Computed values

r²SCAN+rVV10 run on GaAs(110), with one OH on each top Ga and one H on each top As, etch step *AsH + HF(g) → F (on 1 Ga) + *AsH-H (HF splitting its H-F bond), simulation cell with a 1.35 nm² cross-section parallel to the surface (remark: the surface is metastable, as it has a lower form) finished: Bader charge of the reacting Ga atom at the transition state = 1.29 e, Bader charge of the reacting As atom at the transition state = -0.38 e, Bader charge of the reacting F atom at the transition state = -0.75 e, Bader charge of the reacting H atom at the transition state = 0.64 e
HSE06 run on tetragonal (P42/nmc) ZrO2 co-doped with 12.5 at.% Lu and 12.5 at.% Nb (cation basis), σ = 0, single SQS configuration, Zr24Lu4Nb4O64 (remark: not checked against measurements) finished: computed band gap (counting any defect levels) = 4.9 eV
harmonic transition-state theory on rev-vdW-DF2 run on Ru(acac)3* decomposition to Ru(CH3C(O)CHC(CH2)O)(acac)2* and H* over Ru(0001), acac: acetylacetonate (remark: this method missed its lab check on barriers) finished: log10 of the reaction probability per collision from the gas (300 °C) = 0.0
HSE06 on r²SCAN geometries run on reduced-density amorphous InGaZnO4 (ρ = 5.53 g cm⁻³), In atom (bonded to 6 O; 3.24 Å from the defect) at interstitial H (charge -1; as a hydroxyl; nearest metals Zn at 2.4 Å, Zn at 2.5 Å, Zn at 2.7 Å, In at 3.2 Å and Ga at 3.3 Å) (remark: such values missed their lab check, which had only other elements; a learned potential made the glass; it may ionize in a larger cell; metals trap two of the electrons, and in HSE06 such forms are almost never as stable as charge +1; includes a lasting rearrangement of the glass) finished: quadrupole coupling C_Q of ¹¹⁵In = -153 MHz
HISS run on monoclinic hafnium oxide, Tc substitutional on Hf, total spin moment of 2 μB in the -1 charge state and 1 μB in the -2 charge state (remark: such values missed their lab check) finished: vertical emission energy if radiative (electron capture at charge -1) = 0.12 eV, vertical photoionization energy (electron release from charge -2) = 1.99 eV
transition-state theory on optB88-vdW//r²SCAN+rVV10 run on bare C54-TiSi2(001), MoCl5 adsorbed on a full inhibitor layer of pyridine (bound by pyridine → C5H4N* + H*; 3.8 per nm²), 1.57 nm² cell, gas at 10 Pa (remark: not checked against measurements; the slab has a lower form; with estimated vibrations) finished: log10 of the equilibrium fractional coverage by the intact molecule, ignoring reactions (400 °C) = 0.0
PBE0-D3(BJ)//ωB97X-D3(BJ) run on dissociative electron ionisation of isolated Pb(OH) (products: Pb, OH⁺, 2 e⁻) (remark: not checked against measurements; an atom's spin-orbit lowering may be too small) finished: thermochemical threshold energy at 0 K = 15.72 eV
ωB97M-V/SMD//B3LYP-D4 with no outer waters run on aqueous [MoCl6]⁻, octahedral, doublet finished: HOMO energy = -9.692 eV, LUMO energy (may be a diffuse state) = -3.016 eV, continuum solvation energy = -162.2 kJ/mol, dipole moment (about the center of mass) = 0.00 D